LDA + Kubo-Greenwood on PBEsol geometries run on Cu [Fm-3m], randomly placed Co atoms on Cu sites, 12.0 per 100 lattice sites, begun with parallel moments, atoms at rest, averaged over directions, two spin channels in parallel (remark: spin mixing could raise it severalfold; functionals differ widely on it; from only two cells) finished: residual resistivity ρ0 = 13.2 μΩ-cm, ratio of residual resistivity ρ0 to defect content = 1.1 μΩ cm per % of sites
r2SCAN run on amorphous In-Ga-Zn-O (In:Ga:Zn = 5:1:6), undefected (remark: such values missed their lab check; a learned potential made the glass) finished: mean absolute ¹⁷O quadrupolar coupling constant C_Q averaged over 7 quenched samples = 2.94 MHz, mean absolute ¹⁷O quadrupolar coupling constant C_Q (minimum of 7 quenched samples) = 2.65 MHz, mean absolute C_Q(¹⁷O), max. of 7 quenched samples = 3.06 MHz, 1σ scatter of the mean quadrupole coupling constant magnitude C_Q of ¹⁷O over 7 quenched samples = 0.15 MHz, average absolute ⁶⁷Zn quadrupole coupling constant C_Q over 7 quenched models = 20.7 MHz, lowest average absolute ⁶⁷Zn quadrupole coupling constant C_Q of 7 quenched models = 20.1 MHz
B2GP-PLYP-D3(BJ)//ωB97X-D3(BJ) run on gas-phase dissociative electron attachment e⁻ + Ti(NHMe)(NMe2)3 → Ti(NHMe)(NMe2)2 + NMe2⁻ (remark: not checked against measurements) finished: thermochemical threshold at 0 K = 3.13 eV
ωB97M-V//r2SCAN+rVV10 run on OH-terminated α-cristobalite SiO₂(101), 4.9 single SiOH/nm², reaction O-Si(OEt)3* + H2O + H2O → O-Si(OH)(OEt)2* + EtOH + H2O (co-reactant's ligand exchange; following O-H* + Si(OEt)4 → O-Si(OEt)3* + EtOH; the grafted Si is bonded to one O of the surface), 1.63 nm² surface cell (remark: not checked against measurements) finished: coadsorption energy of the two molecules prior to reaction (negative when bound) = -1.14 eV, reaction energy from separated reactants to separated products = 0.24 eV, best-site reaction energy including product desorption, from separated reactants to separated products (best of the sites found) = 0.15 eV, reaction energy from separated reactants to adsorbed products, before desorption = -0.41 eV, total desorption energy for the two gaseous byproducts = 0.65 eV
RPBE//rev-vdW-DF2 run on reaction Ru(CH2CHCH2)2(cod)* → Ru(CH2CHCH2)(CH2CCH2)(cod)* + H* on Ru(0001) precovered with 10.1 H per nm², 1.59 nm² cell, cod: 1,5-cyclooctadiene (remark: the search may have missed a lower arrangement of the layer; it binds differently on the clean surface) finished: ΔETS relative to the clean surface (gas-phase reference for both) = -0.13 eV
transition-state theory on RPBE//r2SCAN+rVV10 run on hydroxylated (110) face of rutile SnO₂ with 4.7 terminal OH and 4.7 bridging OH per nm², reaction O-GaCl2* + H2O → O-GaCl(OH)* + HCl (co-reactant's ligand exchange; following O-H* + GaCl3 → O-GaCl2* + HCl; the grafted Ga is bonded to one O and one OH of the surface), 1.29 nm² surface cell (remark: r2SCAN+rVV10 missed its lab check on barriers; sensitive to the slab's thickness) finished: base-10 logarithm of the rate constant (s⁻¹) at 300 °C, with the adsorbed state as the initial state = 5.5, base-10 logarithm of the rate constant (s⁻¹) at 400 °C, with the adsorbed state as the initial state = 6.6
harmonic transition-state theory on RPBE//rev-vdW-DF2 run on reaction MoO2(acac)2* → MoO(acac)2* + O* on Mo(321) precovered with 5.4 CH3 per nm², 1.67 nm² cell, acac: acetylacetonate (remark: the barrier may be far too high, as the path may not begin at the reactant's lowest pose; the layer rearranges into a higher form than its reference, and a lower one may exist; the search may have missed a lower arrangement of the layer; may be too fast, as any rise to the separated fragments isn't counted) finished: log10(sr) at 300 °C, with sr the reactive sticking coefficient without blocking by the layer = -16.8
r2SCAN on HSE06 geometries run on HfO₂ [No. 29], Hf-site Mg next to Hf-site Mg, charge state -1, total spin 1/2, approximate point group C1 (remark: this charge is never the stable one; the electron may be partly the host's own) finished: summed spin population Σρ(Hf) = -0.01 electrons, summed spin population Σρ(Mg) = 0.01 electrons, summed spin population Σρ(O) = 1.00 electrons